Computed values

compound; symmetry; case; method; maximum local magnetic moment (PBEsol+U+V) [μB]
strontium vanadium oxide Sr₅V₃O₁₃; No. 176; element: V; PBEsol+U+V (U and V by linear response); 0.86
vanadium molybdenum oxide V₂Mo₃O₁₂; No. 15; element: V; PBEsol+U+V (U and V by linear response); 1.50
CoHf4(AsO4)6; R-3; element: Co; PBEsol+U+V (U and V by linear response); 2.69
zinc vanadium oxide ZnV₃O₈; No. 45; element: V; PBEsol+U+V (U and V by linear response); 0.73